DFT results

| compound | case | functional | remark | spacing between cation layers 7 and 8 (counted from the face with the higher vacuum level) [Å] |
|---|---|---|---|---|
| a free-standing (112) film of 8 cation layers cut from tetragonal (P42/nmc) Hf0.5Zr0.5O2 | indexed on a 3.6 × 3.6 × 5.2 Å cell, Hf and Zr in alternate planes, with 1 × (O replaced by 2 F) on each face per 37 Å² cell | r2SCAN+rVV10 | not checked against measurements; it may have no barrier to the lower form; only metastable | 1.626 |